Computed values

Task: estimate the LAK result for interstitial O in a heterostructure of amorphous Ta₂O₅ between TiN(001) electrodes (separation of 1.9 Å from the electrode's top atomic plane facing interface 1, areal concentration 8.6×10¹³ cm⁻²) (remark: one site in one model; the defect moves or rebonds away from this site; not checked against measurements).
Answer: defect formation energy for electrons exchanged with the electrode Fermi level, with respect to O₂ molecules -3.43 eV

Q: What does PBEsol give for a Ti vacancy in a stack of orthorhombic Hf0.5Zr0.5O2 between TiN(111) electrodes with 5.6 more O per nm² (outermost electrode layer at interface 1, site coordinated by 3 N + 3 O, 6.3×10¹³ cm⁻²) (remark: one site in one model; not checked against measurements)?
A: The formation energy at the electrode's Fermi level (against hcp Ti) is 1.92 eV.

Q: What does LAK give for interstitial H in a W(001)/orthorhombic Hf₀.₅Zr₀.₅O₂/W(001) stack (separation of 1.4 Å from the electrode's top atomic plane facing interface 1, areal concentration 7.5×10¹³ cm⁻²) (remark: one site in one model; not checked against measurements)?
A: The defect formation energy for electrons exchanged with the electrode Fermi level, with respect to H₂ molecules is -0.68 eV.

Q: What does HSE06 give for La_Hf in the Pt(111)/m-HfO₂(010)/Pt(111) stack (2.3 Å from the electrode's outer plane at interface 1, at a site bonded to 7 O, 9.4×10¹³ per cm²) (remark: one site in one model; includes another atom's leaving its site; run without spin; a hybrid's energy for a metal is a doubtful reference; not checked against measurements)?
A: The formation energy E_form at the metal electrode's Fermi level (chemical potentials from dhcp La and hcp Hf) is -0.18 eV.

Task: estimate the PBEsol result for a C vacancy in a stack of monoclinic HfO2(001) between TaC(001) electrodes (4.4 Å into the electrode, measured from interface 1, bonded to 6×Ta, 7.5×10¹³/cm²) (remark: one site in one model; not checked against measurements).
Answer: formation energy at the electrode's Fermi level (against graphite) 0.11 eV

Q: What does r²SCAN give for substitutional N on the O site in a Mo(110)/monoclinic HfO₂(010)/Mo(110) stack with 5.6 excess O atoms per nm² (d = 1.7 Å from the electrode's outermost plane, interface 1, 2 Hf + 1 Mo coordination, 9.4×10¹³ cm^-2) (remark: one site in one model; not checked against measurements)?
A: The formation energy with the electron reservoir at the electrode Fermi level and N₂ and O₂ molecules as the atomic reservoirs is 3.06 eV.

Task: estimate the LAK result for C_O in the Ru(0001)/a-SiO₂/Ru(0001) stack with 1.1 excess O per nm² (in a-SiO₂, 9.2 Å from the outermost atomic plane of the electrode at interface 1, coordinated by 2 Si, 10.5×10¹³ cm⁻²) (remark: one site in one model; includes a wider rearrangement of the stack; not checked against measurements).
Answer: energy of formation with respect to graphite and isolated O₂ molecules, with the Fermi level set by the electrode 7.68 eV

Task: estimate the LAK result for interstitial C in a heterostructure of monoclinic HfO₂(001) between Ti₃AlC(001) electrodes (in the outermost electrode plane at interface 1, 7.5×10¹³ cm⁻²) (remark: one site in one model; not checked against measurements).
Answer: formation energy at the electrode's Fermi level (against graphite) -0.96 eV

Task: estimate the HSE06 result for interstitial Cl in a stack of amorphous HfO2 between TiN(001) electrodes with 5.2 more O per nm² (2.3 Å from the electrode's outer plane at interface 1, 8.6×10¹³ per cm²) (remark: one site in one model; the defect moves or rebonds away from this site; includes a wider rearrangement of the stack; not checked against measurements).
Answer: defect formation energy for electrons exchanged with the electrode Fermi level, with respect to Cl₂ molecules 0.62 eV

Task: estimate the HSE06 result for an O vacancy in a stack of amorphous Al2O3 between Mo(110) electrodes with 6.2 more O per nm² (8.2 Å from the electrode's outer plane at interface 1, in the amorphous Al2O3, at a site bonded to 3 Al, 8.9×10¹³ per cm²) (remark: one site in one model; only metastable here; not checked against measurements).
Answer: defect formation energy for electrons exchanged with the electrode Fermi level, with respect to O₂ molecules 6.62 eV, E_scav(O), this site → interstitial in the electrode interior (negative = exothermic) 5.93 eV and E(O moved to nearer interface) − E(O at this site) 2.14 eV

Task: estimate the PBEsol result for H_O in the W(110)/m-HfO₂(010)/W(110) stack (d = 1.5 Å from the electrode's outermost plane, interface 1, 1 Hf + 2 W coordination, 9.4×10¹³ cm^-2) (remark: one site in one model; includes another atom's leaving its site; not checked against measurements).
Answer: formation energy with the electron reservoir at the electrode Fermi level and H₂ and O₂ molecules as the atomic reservoirs 3.54 eV

Q: What does LAK give for Al on Ru's site in a stack of amorphous Al2O3 between Ru(0001) electrodes (outermost electrode layer at interface 1, site coordinated by 1 O + 9 Ru, 10.5×10¹³ cm⁻²) (remark: one site in one model; not checked against measurements)?
A: The ΔHf at the electrode Fermi level vs. fcc Al and hcp Ru is -1.78 eV.